| formula | symmetry | method | mass per unit volume [g/cm^3] | energy relative to competing phases [meV atom⁻¹] | crystal binding energy relative to isolated atoms [eV per atom] | DOS at the Fermi level [per eV per atom] |
|---|---|---|---|---|---|---|
| Li2RhIr | Pnma | r2SCAN+rVV10 | 9.84 | 36 | 4.33 | 0.60 |